## VRuIr2 in P4/mmm
r2SCAN results
bare Drude plasma energy: 6.27 eV
minimum unscreened plasma energy over polarizations: 6.17 eV
αs (opaque sample): 30 %
fraction of daylight transmitted by a 10-nm-thick film: 7 %
width of the energy range where the principal components of Re ε differ in sign: 0.00 eV
mean imaginary dielectric constant ε₂ due to interband transitions at wavelengths of 800 to 2500 nm: 62

## hexagonal Sr2FeGa3 in P6_3/mmc
r2SCAN results
bare Drude plasma energy: 2.22 eV
minimum unscreened plasma energy over polarizations: 1.82 eV
lowest plasmon energy: 12.50 eV
plasmonic quality factor −ε1/ε2 at 633 nm: 0.47
αs (opaque sample): 41 %
fraction of daylight transmitted by a 10-nm-thick film: 34 %

## CaLaNiZn in Amm2
r2SCAN results
bare Drude plasma energy: 2.93 eV
minimum unscreened plasma energy over polarizations: 2.85 eV
lowest plasmon energy: 11.44 eV
plasmonic quality factor −ε1/ε2 at 633 nm: 0.39
αs (opaque sample): 37 %
fraction of daylight transmitted by a 10-nm-thick film: 28 %

## tetragonal Y2Ag2Au in I4/mmm
r2SCAN results
bare Drude plasma energy: 4.61 eV
minimum unscreened plasma energy over polarizations: 4.27 eV
lowest plasmon energy: 10.54 eV
plasmonic quality factor −ε1/ε2 at 633 nm: 0.17
αs (opaque sample): 45 %
fraction of daylight transmitted by a 10-nm-thick film: 36 %

## tetragonal SrLa2Pd2 in P4/mbm
r2SCAN results
bare Drude plasma energy: 2.77 eV
minimum unscreened plasma energy over polarizations: 2.69 eV
lowest plasmon energy: 10.09 eV
plasmonic quality factor −ε1/ε2 at 633 nm: 0.09
αs (opaque sample): 43 %
fraction of daylight transmitted by a 10-nm-thick film: 31 %

## trigonal HfTaSnC in P-3m1
r2SCAN results
bare Drude plasma energy: 4.94 eV
minimum unscreened plasma energy over polarizations: 2.77 eV
lowest plasmon energy: 18.84 eV
αs (opaque sample): 43 %
fraction of daylight transmitted by a 10-nm-thick film: 29 %
width of the energy range where the principal components of Re ε differ in sign: 0.00 eV

## Ti5MoBi2 in I4/mmm
r2SCAN results
bare Drude plasma energy: 3.25 eV
minimum unscreened plasma energy over polarizations: 2.87 eV
lowest plasmon energy: 17.57 eV
αs (opaque sample): 44 %
fraction of daylight transmitted by a 10-nm-thick film: 18 %
width of the energy range where the principal components of Re ε differ in sign: 0.00 eV

## trigonal Ba3InSb2O9 in P-3m1
r2SCAN results
bare Drude plasma energy: 2.86 eV
minimum unscreened plasma energy over polarizations: 1.73 eV
lowest plasmon energy: 1.56 eV
interband threshold energy Eib: 4.83 eV
spectral width of the transmission window above the plasmon: 3.27 eV
αs (opaque sample): 68 %

## orthorhombic Sc6Pd5Zn in Cmmm
r2SCAN results
bare Drude plasma energy: 5.32 eV
minimum unscreened plasma energy over polarizations: 5.10 eV
lowest plasmon energy: 11.28 eV
plasmonic quality factor −ε1/ε2 at 633 nm: 0.76
αs (opaque sample): 38 %
fraction of daylight transmitted by a 10-nm-thick film: 57 %

## cubic Ni7Ga in Fm-3m
r2SCAN results
bare Drude plasma energy: 5.10 eV
plasmonic quality factor −ε1/ε2 at 633 nm: 0.57
αs (opaque sample): 29 %
fraction of daylight transmitted by a 10-nm-thick film: 24 %
mean imaginary dielectric constant ε₂ due to interband transitions at wavelengths of 800 to 2500 nm: 54

## VCoNiZn in P4mm
r2SCAN results
bare Drude plasma energy: 3.83 eV
minimum unscreened plasma energy over polarizations: 3.52 eV
lowest plasmon energy: 14.81 eV
αs (opaque sample): 44 %
fraction of daylight transmitted by a 10-nm-thick film: 18 %
width of the energy range where the principal components of Re ε differ in sign: 0.00 eV

## tetragonal YRhPdSi2 in I-4m2
r2SCAN results
bare Drude plasma energy: 4.05 eV
minimum unscreened plasma energy over polarizations: 3.23 eV
lowest plasmon energy: 16.44 eV
plasmonic quality factor −ε1/ε2 at 633 nm: 0.46
αs (opaque sample): 41 %
fraction of daylight transmitted by a 10-nm-thick film: 35 %